Formula	Space group	Case	Method	Remark	Result
BiSbTe3	P2/m	Gd on Sb's site, an ordered alloy	DFT-HSE06	this method missed its lab check	only stable charge state q 0.00 e
clean Ni(111)	-	ordered monolayer of the alkyne C14H26 (R-C≡CH → RCC* + ½ H2, R = dodecyl), 5.5 molecules per nm², 2 per cell	rev-vdW-DF2	this kind of calculation missed its lab check; such tilts were far too large	average chain tilt angle with respect to the surface normal 21 deg
GeSe glass	-	reaction Ge-Se + CH3OH → Ge-OCH3 + H-Se of one molecule with one Ge-Se bond, at one 2.58 Å bond picked as typical, with the attacked Ge bonded to 2 Se and 1 Ge, and the leaving Se to 3 Ge at angles of 92° and 93° to the bond	r²SCAN on r²SCAN+rVV10 geometries	the same calculation in r2SCAN+rVV10 missed its lab check on reaction energies; a learned potential made the glass; other bonds change too; includes a lasting rearrangement of the glass	net reaction energy E<sub>rxn</sub> (reference: molecule in vacuum and empty glass matrix, negative values favorable) 2.27 eV
SiO<sub>2</sub> on InGaZnO<sub>4</sub> (both amorphous)	-	added O atom (bonded to 1 Zn at 1.88 Å, 1 Ga at 1.90 Å and 1 In at 2.01 Å; 1.8 Å into the amorphous InGaZnO4 from the interface) at interstitial O (charge -2; 1.8 Å into the amorphous InGaZnO4 from the interface) in a stack	PBEsol ΔSCF on HSE06 geometries	atoms' shifts narrowly missed their lab check; one small model of the interface; includes a wider rearrangement of the stack	oxygen 1s binding energy minus its average over the interior of the amorphous InGaZnO<sub>4</sub> lacking the defect -1.20 eV; ΔE<sub>init</sub>(O 1s) relative to the mean binding energy inside defect-free a-InGaZnO<sub>4</sub> -1.52 eV; O 1s CLS, screening part (ref. mean line inside defect-free a-InGaZnO<sub>4</sub>) 0.32 eV
amorphous Si<sub>3</sub>N<sub>4</sub> surface terminated with 4.3 NH<sub>2</sub> and 4.3 NH per nm²	-	etch step (*N)2(*NH)Si(NH2) + HF(g) + NH3(g) → (*N)(*NH)SiF(NH2) + *NH + NH3(g) (HF breaking the Si-N back bond (to *N), with NH3 as the proton's relay), at the Si that starts bonded to N at 1.71, N at 1.71, N at 1.81 and N at 1.85 Å, whose 1.81 Å bond breaks, 1.16 nm² cell	RPBE//r²SCAN+rVV10	r2SCAN+rVV10 missed its lab check on barriers; a lower path may exist; its edge-sharing tetrahedra may be unusually reactive; one patch of a glass that a learned potential made; one site of one small amorphous model; the surface is metastable, as it has a lower form	TS energy relative to isolated reactants 1.30 eV; reverse barrier from the adsorbed products 0.76 eV
intact Si–O bond near the interface between SiO<sub>2</sub> and 4H-SiC(11-20)	-	0.2 Å into the 4H-SiC from interface 1, total charge 0, reaction: Si-O + H2 → Si-H + H-O	HSE06 + transition-state theory with a kT/h prefactor	one path at one site in one model; not checked against measurements	log10 k<sub>f</sub> (k<sub>f</sub> in s⁻¹, ZPE-corrected) at 125 °C -29.3; log10 k<sub>f</sub> (k<sub>f</sub> in s⁻¹, ZPE-corrected) at 400 °C -11.8; log10 k_−1 (k_−1 in s⁻¹, reverse step, ZPE-corrected) at 125 °C -5.6; log10 k_−1 (k_−1 in s⁻¹, reverse step, ZPE-corrected) at 400 °C 2.2
dimolybdenum carbide (Mo<sub>2</sub>C)	Pbcn, orthorhombic	Ti dopant on a Mo site	DFT-r2SCAN	not checked against measurements	Ti impurity formation energy, referenced to bulk Ti and bulk Mo -1.52 eV
H interstitial in an amorphous In-Sn mixed oxide (In:Sn = 9:1 by moles of metal)	-	mean over O sites bonded to 3 In + 1 Sn	DFT-r2SCAN	a learned potential made the glass; not checked against measurements	ΔE vs the average O site for the +1 charge state 0.23 eV
MoI<sub>4</sub>(ads) → MoI<sub>3</sub>(ads) + I(ads) on Mo(110) at a CH<sub>3</sub> precoverage of 7.1 nm⁻²	-	1.12 nm² cell	RPBE//rev-vdW-DF2	the layer rearranges into a higher form than its reference, and a lower one may exist	energy of the activated complex relative to the reactant in the gas phase 2.59 eV
polar orthorhombic HfO<sub>2</sub> (No. 29) with 3.12% of the anions replaced by N and 1.56% of the O sites vacant to balance charge	-	(111) film at +2% biaxial strain, Hf32O61N2 cell, uniform polarization reversal with oxygen crossing the cation planes, through Pbcm	DFT-PBEsol	the same calculation in r2SCAN+rVV10 missed its lab check; real films switch at far lower fields	homogeneous-switching coercive field from the path's steepest slope, forward 21.6 MV/cm; intrinsic switching field from the maximum slope of the energy path, backward 18.1 MV/cm
indium sesquioxide (In<sub>2</sub>O<sub>3</sub>)	Ia-3, cubic	bixbyite-type structure, in shear on (011) along [100], other stresses relaxed	DFT-PBEsol	-	Cauchy shear stress τ under 1.4% shear deformation 0.84 GPa; Cauchy shear stress τ under 3.5% shear deformation 2.11 GPa; Cauchy shear stress τ under 7% shear deformation 4.18 GPa; Cauchy shear stress τ under 10.5% shear deformation 6.20 GPa; Cauchy shear stress τ under 14% shear deformation 8.11 GPa; Cauchy shear stress τ under 17.5% shear deformation 9.86 GPa
MeNH2 adsorbed on bare monoclinic HfO2(-111)	-	coverage 0.76 per nm², intact	r²SCAN+rVV10	-	distortion energy of the surface on adsorption 0.31 eV; adsorbate strain energy (distortion/interaction analysis) 0.03 eV; interaction energy between the distorted adsorbate and distorted surface -1.95 eV; E<sub>ads</sub>,nl (nonlocal dispersion part of the adsorption energy) -0.26 eV
beta-gallia	-	Mg-In pair (Mg<sub>Ga</sub>–In<sub>Ga</sub>), charge 0, spin 1/2, on the Ga site with 6 O at a mean 2.00 Å and the Ga site with 6 O at a mean 2.00 Å, about C1 symmetry, nucleus: Ga with 6 O at 1.93 to 2.09 Å, 2.09 Å from the atom with the most spin	DD-PBE0 on HSE06 geometries	the isotropic part lacks core polarization	⁶⁹Ga isotropic hyperfine coupling -40.7 MHz; dipolar hyperfine coupling T(⁶⁹Ga) (A∥ = A<sub>iso</sub> + 2T) 0.32 MHz
3C-SiC	F-43m	B on C's site next to P on Si's site, 3C polytype, charge +1, spin 1/2, about Cs symmetry, nucleus: B with 1 P at 1.86 Å and 3 Si at 1.95 to 2.02 Å, part of the defect and with the most spin	r²SCAN on HSE06 geometries	probably depends on the cell's size; in a test radical the isotropic part was over 25% off the all-electron value	¹¹B Fermi contact term A<sub>iso</sub> 30.3 MHz; b(¹¹B) (A∥ = a + 2b) 19.8 MHz
6-atom Nb cluster on clean beta-phase Mo<sub>2</sub>N(001)	-	-	DFT-PBEsol	the same calculation in r2SCAN+rVV10 missed its lab check; reactions weren't searched for, so a lower one may exist	relative energy of the surface-bond-cleaving geometry versus the lowest-lying intact geometry -0.42 eV
gaseous Sn(hmds)	-	name: (bis(trimethylsilyl)amido)tin	G0W0@ωB97X-D3(BJ)//ωB97X-D3(BJ)	not checked against measurements	negative of the energy of occupied level 19 relative to vacuum, counted from the highest, degenerate levels grouped 24.6 eV
2H-MoTe2	P63/mmc	Ge on Mo's site, with the pure elements as reservoirs	DFT-HSE06	not converged with the cell's size; a hybrid suits this metal reservoir poorly; not checked against measurements	formation energy with the Fermi level at midgap 3.09 eV; preferred defect charge q with the electron chemical potential at mid-gap 0.00 e; E<sub>form</sub> at the VBM (q = 0) 3.09 eV
C substituting for O, with extra H, close to the interface of amorphous Al<sub>2</sub>O<sub>3</sub> with bixbyite-type In<sub>2</sub>O<sub>3</sub>(001)	-	0.4 Å into the amorphous Al2O3 from interface 1	DFT-r2SCAN	one site in one model; one charge is only metastable; the passivant doesn't stay bonded at the defect; the defect moves or rebonds away from this site; includes a wider rearrangement of the stack; an unsure charge correction; the same calculation in HSE06 missed its lab check	position of the +5/+4 defect level above the bixbyite In<sub>2</sub>O<sub>3</sub> valence band maximum 3.01 eV
a-InGaZnO (In:Ga:Zn = 2:1:3)	-	Ga atom (neighbours O at 1.85, 1.93, 1.94 and 2.05 Å; H at 1.65 Å; nearest metal Zn at 2.70 Å; 1.65 Å from the defect) at interstitial H (charge -1; as H on metal; nearest metals Ga at 1.6 Å, In at 1.9 Å, Zn at 2.7 Å, Zn at 3.0 Å and Ga at 3.2 Å)	HSE06 ΔSCF on r²SCAN geometries	not checked against measurements; a learned potential made the glass; usually not the lowest form at this charge; without the cell's charged background, about 0.2 eV higher per unit of positive charge	ΔBE(Ga 2p) relative to the Ga mean in the defect-free film -0.33 eV
zircon-type ZrSiO<sub>4</sub>	-	Y-F pair (Y<sub>Zr</sub>–F<sub>O</sub>), charge +1, spin 1/2, about C1 symmetry, nucleus: O with 1 Si at 1.66 Å and 2 Zr at 2.23 to 2.28 Å, 2.44 Å from the atom with the most spin	DD-PBE0 on HSE06 geometries	-	isotropic part of the ¹⁷O hyperfine tensor -41.5 MHz; axial component of the ¹⁷O hyperfine tensor, (A∥ − A<sub>iso</sub>)/2 -50.8 MHz; spin-up minus spin-down electron count in the atom's Voronoi cell 0.308 electrons
α-cristobalite SiO<sub>2</sub>(101) surface with 4.9 single silanol groups per nm²	-	Cl atom (in Cl2Hf; bonded to Hf; accepting an H bond from O; one of 2 alike) of the adsorbed product of the step O-HfCl3* + H → O-HfCl2* + HCl (earlier: HfCl4 binds at O-H and loses Cl as HCl), coverage 0.61 per nm²	HSE06 ΔSCF on r²SCAN+rVV10 geometries	its lab check passed, but had no case like this; the product may have lower forms	BE(Cl 2p3/2) relative to E<sub>vac</sub> of the surface prior to adsorption (single-line experimental calibration) 204.34 eV
reaction IrCp(CO)2* → Ir(cyclo[CCHCHCHCH])(CO)2* + H* on Ir(111) precovered with 5.6 NH per nm²	-	1.61 nm² cell	rev-vdW-DF2	this method missed its lab check on clean surfaces' barriers; the layer has a lower arrangement that the search missed; counts from the reactant's rearranged layer; the top may be too high, as its layer is in a higher form than the reactant's; the search may have missed a lower arrangement of the layer; it binds differently on the clean surface	transition-state energy relative to that on the clean surface, both referenced to the gas phase 1.79 eV
Aurivillius-phase SBT	Cmc2<sub>1</sub>, orthorhombic	P dopant on a Bi site	DD-RSH-CAM	a further charge may be stable	maximum stable charge state 2 e; lowest stable net charge 0.00 e
amorphous In-Zn oxide (In:Zn = 1:2)	-	O atom (bonded to 1 In and 3 Zn; 3.34 Å from the defect) at an O vacancy (charge 0; the missing O was bonded to 1 In and 3 Zn; nearest metals Zn at 1.5 Å, Zn at 1.7 Å, Zn at 1.8 Å, In at 2.8 Å and In at 2.9 Å)	HSE06 on r²SCAN geometries	such values missed their lab check; a learned potential made the glass	¹⁷O C_Q -2.29 MHz
monoclinic zirconium oxide	-	Sr-N pair (Sr<sub>Zr</sub>–N<sub>O</sub>), charge +2, spin 1/2, on the O site with 3 Zr at a mean 2.09 Å, about C1 symmetry, nucleus: Zr with 7 O at 2.01 to 2.35 Å, 3.15 Å from the atom with the most spin	PBEsol on HSE06 geometries	the isotropic part lacks core polarization	axial hyperfine parameter b of ⁹¹Zr (defined by A∥ = a + 2b) -2.72 MHz
bare TiN (100) substrate	-	intact adsorbed TiF4, coverage 0.86 per nm²	r²SCAN on r²SCAN+rVV10 geometries	-	work function after adsorption 3.39 eV
amorphous ternary oxide containing indium and zinc in a mole ratio of 2 to 1	-	In atom (bonded to 6 O; 3.00 Å from the defect) at interstitial H (charge -1; as a hydroxyl; nearest metals Zn at 2.5 Å, Zn at 2.7 Å, In at 2.7 Å, In at 3.0 Å and In at 3.0 Å)	HSE06 on r²SCAN geometries	such values missed their lab check, which had only other elements; a learned potential made the glass; the structure isn't a minimum in HSE06; it may ionize in a larger cell; metals trap two of the electrons, and in HSE06 such forms are almost never as stable as charge +1; includes a lasting rearrangement of the glass	C_Q (e²qQ/h) of ¹¹⁵In 158 MHz
clean (111)B surface of InAs with 2×2 reconstruction	-	reaction AsH3(g) → AsH2* + H* (dissociative adsorption) at two atoms of one trimer (bare As and bare As), 1.92 nm² cell	RPBE//r²SCAN+rVV10	r2SCAN+rVV10 missed its lab check on barriers; other bonds change too	reverse barrier 0.43 eV
uncoated RuAl(110) substrate	-	ordered monolayer of the carboxylic acid C13H10O2 (R-COOH → RCOO* + ½ H2, R = biphenyl-4-yl), 3.19 molecules per nm², 2 per cell	rev-vdW-DF2	this kind of calculation missed its lab check; r2SCAN+rVV10's magnetism here may be an artefact; such changes were mostly too negative	overlayer-induced change in work function ΔW -0.99 eV
reaction cyclo[C(CCH2)CCHCHCH]* → cyclo[CCCHCHCH]* + CH2C* on Co/Si-terminated CoSi2(110)	-	-	rev-vdW-DF2	not checked against measurements; the surface itself rearranges	reaction energy with each species adsorbed separately 0.45 eV
short-circuited metal-insulator-metal stack (metal: Mo(110), insulator: wurtzite Al<sub>0.67</sub>Sc<sub>0.33</sub>N(0001))	-	8 cation planes thick, ordered alloy with zigzag chains of the rarer cation, bcc Mo strained to fit the film, abrupt single-domain model, with 1 N removed and 1 O added for each outermost cation at its top interface	PBEsol on r²SCAN+rVV10 geometries	not checked against measurements; such voltages were far off in lab checks, mostly with the wrong sign	built-in potential V<sub>bi</sub> (n-type Schottky barrier at the top electrode minus that at the bottom, at D = 0) -0.20 V
MoO<sub>2</sub>Cl<sub>2</sub>* → MoO<sub>2</sub>Cl* + Cl* on Mo-precovered, Si-terminated Mo<sub>3</sub>Si(110) (17.7 Mo/nm²)	-	1.35 nm² cell	harmonic transition-state theory on rev-vdW-DF2	this method missed its lab check on clean surfaces' barriers; may be too fast, as any rise to the separated fragments isn't counted	log10 of the reactive sticking probability at 300 °C 0.0